{"formula": "ordered Sn3.5Si1.5C2", "sg": "R3m", "xc": "PET-MAD-S 1.6 (machine-learned potential)", "formation energy from the elements [eV/atom]": 0.7}
{"formula": "CdHg6Se7", "sg": "R3m", "xc": "PET-MAD-S 1.6 (machine-learned potential)", "formation energy from the elements [eV/atom]": -0.3}
{"formula": "CdMg3ZnS2Te3", "sg": "Cm", "case": "-2.4% biaxial strain in the (001) plane, other dimensions held", "xc": "PBEsol+D3", "calculated min. direct gap [eV]": 1.470}
{"formula": "B2Al3P2As3", "sg": "R3m", "xc": "AM05", "remark": "doubtful: it includes the strain energy of another functional's geometry", "formation energy from the elements [eV/atom]": -0.1}
{"formula": "Ir2NiAg2", "sg": "R-3m", "xc": "DFT (r2SCAN)", "D_calc [g/cm^3]": 14.95, "mean NN distance [Å]": 2.667, "unit cell dimension a [Å]": 2.734, "cell parameter along the c axis [Å]": 33.91, "mean bond length between the Ag site and its 12 nearest neighbours [Å]": 2.759}
{"formula": "chalcopyrite CuInS2", "sg": "I-42d", "case": "under biaxial strain of -3% in the (100) plane, other dimensions fixed", "xc": "PET-MAD-S 1.6 (machine-learned potential)", "lowest zone-center optical phonon frequency (negative if imaginary) [1/cm]": 52.51}
{"formula": "BaCa3ZnAg", "sg": "Imm2", "xc": "DFT (r2SCAN)", "volume per atom [A^3/atom]": 33}
{"formula": "NaCaLuH6", "sg": "P-6", "case": "biaxially strained by -0.5% in the (0001) plane", "xc": "DFT (r2SCAN)", "calculated E_gap [eV]": 3.6}